Calculated properties

Calculations on the recoil ejection of MoN from the surface of initially bare Mo(100), then modified (added N: 15.2 per nm²) (kick along the outward normal to the group MoN as a whole with ligands that it shared with its neighbours, which has 8 Mo-Mo, 3 Mo-N and 2 N-Mo bonds to the surface and whose Mo lies 1.07 Å below the highest atom, 0.79 nm² cell at 0 K) with DFT-r2SCAN yield a mean length of the Mo-Mo bonds anchoring it to the surface, before the kick of 3.35 Å, a mean Mo–N anchoring bond length, pre-kick of 2.00 Å, a mean N–Mo anchoring bond length, pre-kick of 2.15 Å, a length of the group's internal Mo-N bond before the kick of 1.88 Å, a Q_Bader(group) before recoil of 0.49 e and an atoms-in-molecules (AIM) charge on the kicked Mo before the impulse of 1.66 e.